Simulation summary

## copper magnesium aluminum selenide CuMg₂AlSe₄ (space group Pmn2₁)
r2SCAN+rVV10 results
mass density: 3.99 g/cc
E_hull (compound itself excluded from the hull): 28 meV atom⁻¹
E_coh per atom: 3.87 eV atom⁻¹

## holmium mercury selenide Ho₆HgSe₄ (space group Cmcm)
r2SCAN+rVV10 results
mass density: 9.26 g/cc
E_hull (compound itself excluded from the hull): -7 meV atom⁻¹
DOS at E_F: 0.55 per eV per atom

## ordered Ga₀.₅Al₀.₅Sb (space group I4̄2d)
r2SCAN+rVV10 results
mass density: 4.90 g/cc
E_hull (compound itself excluded from the hull): 3 meV atom⁻¹
E_coh per atom: 3.31 eV atom⁻¹

## Ti4ZnIn3 (space group P4/mmm)
DFT (PBEsol) results
mass density: 7.12 g/cc
E_hull (compound itself excluded from the hull): 7 meV atom⁻¹
DOS at E_F: 0.95 per eV per atom

## SrSnGeO₅ (space group C2/c)
r2SCAN+rVV10 results
mass density: 5.57 g/cc
E_hull (compound itself excluded from the hull): -24 meV atom⁻¹
E_coh per atom: 5.33 eV atom⁻¹

## CuIn₂AsTe₂ (space group Cm)
r2SCAN+rVV10 results
mass density: 5.88 g/cc
E_hull (compound itself excluded from the hull): 18 meV atom⁻¹
E_coh per atom: 3.24 eV atom⁻¹

## Ba2NiRuO6 (space group Fm-3m)
r2SCAN meta-GGA results
mass density: 6.88 g/cc
E_hull (compound itself excluded from the hull): 61 meV atom⁻¹
E_coh per atom: 5.20 eV atom⁻¹
DOS at E_F: 0.69 per eV per atom

## Sr3Fe3SbSi2O14 (space group P321)
r2SCAN+U results
mass density: 4.45 g/cc
E_hull (compound itself excluded from the hull): -2 meV atom⁻¹